Computed values

Crystal & Space group & Method & Formation enthalpy [eV atom⁻¹] \\
\hline
D019 Ti3Ga & P63/mmc & r2SCAN meta-GGA & -0.3 \\
BaGa12O19 & P63mc & r2SCAN meta-GGA & -2.2 \\